DFT results

cubic AlP by GFN1-xTB (tight binding) => V/N 21.5 A^3/atom
Pd2CuAu in P3m1 by DFT-r2SCAN => lowest zone-centre optic mode frequency (negative when imaginary) 53.20 1/cm
D022 VAl3, -2.4% uniaxial strain along [110], other dimensions held by DFT-PBEsol => Fermi-surface average of vF 2.179 10⁵ m/s, elastic strain energy 8.607 meV atom⁻¹, uniaxial stress (+ tensile, − compressive) -8.300 GPa
TiAgGa2 in P3m1 by DFT-r2SCAN => density ρ 7.222 g/cm^3, ⟨dNN⟩ 2.809 Å, lattice constant a 2.926 Å, length of lattice vector c 9.154 Å, mean distance between the gallium site and the 12 closest atoms 2.875 Å